Crystal & Case & Method & Remark & Activation energy offset from ruthenium self-diffusion by vacancy hopping (migration energy difference minus vacancy binding energy) [eV] \\
\hline
substitutional V on the Ru site in amorphous Ru₇₂B₂₈ & site average & r2SCAN & this method missed its lab check; a learned potential made the glass; sites were chosen for an easy hop of the host's atom & -0.15 \\
substitutional Be on the Ru site in amorphous Ru₇₀Ta₃₀ & site average & PBEsol on r2SCAN geometries & the same calculation in r2SCAN missed its lab check; a learned potential made the glass; some hops differ from the host atom's; sites were chosen for an easy hop of the host's atom & -0.05 \\
Bi on Ru's site in amorphous Ru70Ta30 & mean over sites & PBEsol on r2SCAN geometries & the same calculation in r2SCAN missed its lab check; a learned potential made the glass; only 1 site gave a value; sites were chosen for an easy hop of the host's atom & -1.06 \\